Computed values

According to HSE06, interstitial H inside the layer in free-standing monolayer 2H-MoTe2 (remark: such sites, shapes and spins missed their lab check) has a minimum H–Mo distance for defect charge -1 of 1.82 Å and a net atomic charge of H from Bader analysis, charge state -1 of -0.32 e.